{"compound": "Ta3AlC2", "space_group": "#194", "system": "O_C, substitution level 1/16", "method": "MACE-MPA-0 (machine-learned potential)", "energy of substitution [eV]": -1.11}
{"compound": "Pt2Mo-type VNi2", "space_group": "#71", "system": "(001) face, film 7.5 angstroms in thickness", "method": "PBE", "DOS near EF (about ±0.2 eV) [states/eV per atom]": 1.403}
{"compound": "Ge3C", "space_group": "#8", "method": "r2SCAN", "DOS near EF (about ±0.4 eV) [states/eV per atom]": 0.099}
{"compound": "In2SeS", "space_group": "#186", "system": "nanosheet, 1-layer", "method": "rVV10", "calculated Eg [eV]": 1.41}
{"compound": "MgZn2O3", "space_group": "#44", "system": "V_O (q = 0) (site 1 of 3), +1% biaxial strain in the (100) plane (cubic {110}), 30-atom supercell, referenced to the pure elements", "method": "BLYP", "defect formation enthalpy ΔHf [eV]": 4.15}
{"compound": "CdTe", "system": "(110) face, film 9.4 angstroms in thickness", "method": "r²SCAN+D4", "surface energy γ [J/m²]": 0.34}
{"compound": "GaAl3N4", "space_group": "#156", "system": "C_N (site 4 of 4), 6.25% C doping, +3% biaxial strain in the (0001) plane", "method": "r²SCAN+D3(BJ)", "remark": "doubtful", "total spin moment ms of the cell [μB]": 1, "maximum spin magnetic moment on a single atom [μB]": 0.316}
{"compound": "Ga2SeS", "space_group": "#164", "system": "nanosheet, 4-layer", "method": "HSE06@PBE", "calculated direct gap Eg,dir [eV]": 2.248}